[r²SCAN+rVV10 (on a learned potential's structures, which DFT didn't relax again where its forces were small, with any size correction from that potential's own relaxations)] Mg2SnI6 [R3m], ion: I, by: vacancy, directions: 1: V_I hopping barrier E_mig for the easiest percolating pathway = 1.09 eV